Crystal  Case  Theory  Remark  ¹⁷O C_Q [MHz]
amorphous In2O3  O atom (bonded to 4 In; 2.64 Å from the defect) at interstitial H (charge -1; as a hydroxyl; nearest metals In at 2.5 Å, In at 2.5 Å, In at 2.6 Å, In at 2.8 Å and In at 2.8 Å)  LAK on r²SCAN geometries  such values missed their lab check; a learned potential made the glass; it may ionize in a larger cell; metals trap two of the electrons, and in HSE06 such forms are almost never as stable as charge +1; includes a lasting rearrangement of the glass  -3.61